[PET-MAD-S 1.6 (machine-learned potential)] YGaTe2H2 in Pmm2: ΔHf = -0.4 eV atom⁻¹
[GGA-PBE] cubic HgMgF3 in Pm-3m: ΔHf = -2.3 eV atom⁻¹
[LDA] monoclinic Zr2WHfSi4 in Pm: ΔHf = -0.7 eV atom⁻¹
[GGA-PBEsol] monoclinic Fe2Cs4S5 in Cm (remark: not the ground state): ΔHf = -0.7 eV atom⁻¹
[PET-OMat-S (machine-learned potential)] monoclinic zinc dichloride in C2/m (remark: doubtful: it includes the strain energy of another functional's geometry): ΔHf = -1.3 eV atom⁻¹; vs lab value: ZnCl2 (phase not stated): formation enthalpy = -1.436 eV/atom (298 K)
[PET-MAD-S 1.6 (machine-learned potential)] trigonal SbBP2 in P3m1 (remark: doubtful: it includes the strain energy of another functional's geometry): ΔHf = 0.2 eV atom⁻¹
[PBEsol+D3(BJ)] triclinic GeSiO4 in P1, P1-type order, 50% pairs of dissimilar atoms (remark: doubtful: it includes the strain energy of another functional's geometry): ΔHf = -2.3 eV atom⁻¹
[SevenNet-l3i5 (machine-learned potential)] TaSTe in P-6m2 (remark: doubtful: it includes the strain energy of another functional's geometry): ΔHf = -0.6 eV atom⁻¹
[GGA-PBE] rhombohedral AlGa2ScO6 in R3: ΔHf = -2.5 eV atom⁻¹
[GGA-PBEsol] tetragonal FeRbBr4 in P4/mmm: ΔHf = -0.9 eV atom⁻¹
[GGA-PBEsol] rhombohedral HgCaBr3 in R3c: ΔHf = -1.3 eV atom⁻¹
[PET-MAD-S 1.6 (machine-learned potential)] monoclinic Ta2I in C2/m: ΔHf = 0.5 eV atom⁻¹
[GGA-PBE] monoclinic Ga5InP3As3 in Pm (remark: doubtful: it includes the strain energy of another functional's geometry): ΔHf = -0.3 eV atom⁻¹
[PBE+D3(BJ)] hexagonal ReTiSe4 in P-6m2: ΔHf = -0.6 eV atom⁻¹
[PET-OMat-S (machine-learned potential)] trigonal Sn2Ge5Pb in P3m1: ΔHf = 0.1 eV atom⁻¹
[GGA-PBE] monoclinic AlInO3 in C2/m (remark: doubtful: it includes the strain energy of another functional's geometry): ΔHf = -2.1 eV atom⁻¹